amorphous Cu50Zr50 with one Zr atom replaced by Na, sample mean, one value per site by RPBE on r2SCAN geometries (remark: not checked against measurements; a learned potential made the glass; only 1 site gave a value) -> substitutional defect formation energy (bulk Na and bulk Zr reservoirs) 1.58 eV
Rh in place of one Si atom 2.7 Å below the Si-terminated hexagonal MoSi2(10-11) surface by RPBE on rescaled rev-vdW-DF2 geometries (remark: the same calculation in rev-vdW-DF2 missed its lab check on pure metals) -> substitution energy of Rh for Si relative to bulk Rh and bulk Si 0.85 eV, seg. energy (ref. like site at depth 4.5 Å, negative favors this site) -0.54 eV
amorphous Ta50Si20N30 with one Ta atom replaced by Hf, sample mean, one value per site by RPBE on r2SCAN geometries (remark: not checked against measurements; a learned potential made the glass) -> substitutional defect formation energy (bulk Hf and bulk Ta reservoirs) -0.67 eV
Br_Ti defect 3.1 Å beneath the Si/Ti-terminated (210) surface of TiSi, axes b < c < a, Br relaxes off the site by RPBE on rescaled rev-vdW-DF2 geometries (remark: the same calculation in rev-vdW-DF2 missed its lab check on pure metals) -> E_f(Br_Ti) vs. HBr(g) − 0.5 H2(g) and solid Ti 5.19 eV, seg. energy (ref. like site at depth 5.1 Å, negative favors this site) -1.06 eV
amorphous Ta75Si25 with one Ta atom replaced by Sb, sample mean, one value per site by PBEsol on r2SCAN geometries (remark: not checked against measurements; a learned potential made the glass) -> substitutional defect formation energy (bulk Sb and bulk Ta reservoirs) 1.20 eV
germanium replacing one titanium atom 2.8 Å below the C54 TiSi2(131) surface terminated by silicon and titanium, shortest axis a, longest axis c, germanium relaxes out of the lattice site by BEEF-vdW on rescaled rev-vdW-DF2 geometries (remark: the same calculation in rev-vdW-DF2 missed its lab check on pure metals; metastable, as a structure with a displaced host atom lies lower) -> substitution energy of Ge for Ti relative to bulk Ge and bulk Ti 4.10 eV, seg. energy (ref. like site at depth 4.6 Å, negative favors this site) 0.05 eV
Rh in place of one Co atom 3.0 Å below the Co/Si-terminated CoSi(100) surface by RPBE on rescaled rev-vdW-DF2 geometries (remark: the same calculation in rev-vdW-DF2 missed its lab check on pure metals; the clean slab may be magnetic) -> substitution energy of Rh for Co relative to solid Rh and ferromagnetic bulk Co -0.18 eV
amorphous NbN with one Nb atom replaced by Sn, sample mean, one value per site by RPBE on r2SCAN geometries (remark: not checked against measurements; a learned potential made the glass) -> substitutional defect formation energy (bulk Sn and bulk Nb reservoirs) 3.53 eV
Al-terminated RuAl(100) surface with one Al atom at 2.8 Å depth replaced by H, H against the vacancy wall, formation of the vacancy counted by r2SCAN+rVV10 on rescaled rev-vdW-DF2 geometries (remark: the same calculation in rev-vdW-DF2 missed its lab check on pure metals) -> H-for-Al substitution energy vs. ½ H2(g) and bulk Al 4.06 eV, seg. energy (ref. like site at depth 5.8 Å, negative favors this site) -0.19 eV
Ni_Mo in Mo(111) (site depth 0.7 Å) by rev-vdW-DF2 (remark: this method missed its lab check on pure metals) -> substitutional defect formation energy E_f (μ_Ni from ferromagnetic bulk Ni, μ_Mo from bulk Mo) -0.05 eV, seg. energy (ref. like site at depth 5.2 Å, negative favors this site) -1.05 eV
Si-terminated IrSi(011) surface with one Si atom at 4.5 Å depth replaced by H, b < a < c, H at the edge of the vacancy, including the vacancy formation energy by BEEF-vdW on rescaled rev-vdW-DF2 geometries (remark: the same calculation in rev-vdW-DF2 missed its lab check on pure metals; a whole plane shifted sideways, so it may depend on the slab's size) -> H-for-Si substitution energy vs. ½ H2(g) and bulk Si 2.78 eV
substitutional Pd at the Mo site 1.5 Å below the Si-terminated Mo3Si(110) surface, Pd does not stay on-site when relaxed by rev-vdW-DF2 (remark: this method missed its lab check on pure metals) -> substitution energy of Pd for Mo relative to bulk Pd and bulk Mo 0.71 eV, seg. energy (ref. like site at depth 4.1 Å, negative favors this site) -0.55 eV
Sb in place of one Ti atom 0.2 Å below the Si/Ti-terminated Ti5Si3(0001) surface by RPBE on rescaled rev-vdW-DF2 geometries (remark: the same calculation in rev-vdW-DF2 missed its lab check on pure metals; not fully relaxed) -> substitution energy E_sub with SbH3 gas minus 3/2 H2 as the Sb reservoir and solid Ti as the Ti reservoir -0.79 eV, seg. energy (ref. like site at depth 5.1 Å, negative favors this site) -2.42 eV
amorphous Cu50Ta50 with one Ta atom replaced by K, sample mean, one value per site by r²SCAN (remark: not checked against measurements; a learned potential made the glass; only 2 sites gave a value) -> substitutional defect formation energy (bulk K and bulk Ta reservoirs) 4.90 eV
W_Ru in Ru(10-11) (site depth 0.3 Å) by RPBE on rescaled rev-vdW-DF2 geometries (remark: the same calculation in rev-vdW-DF2 missed its lab check on pure metals) -> substitution energy of W for Ru relative to bulk W and bulk Ru 0.09 eV, seg. energy (ref. like site at depth 4.4 Å, negative favors this site) 0.34 eV
one Pd atom filling a single Ni vacancy 5.0 Å beneath the Ni/Si-terminated (010) facet of NiSi, axis convention b < a < c by r2SCAN+rVV10 on rescaled rev-vdW-DF2 geometries (remark: the same calculation in rev-vdW-DF2 missed its lab check on pure metals) -> substitution energy of Pd for Ni relative to solid Pd and ferromagnetic bulk Ni 0.25 eV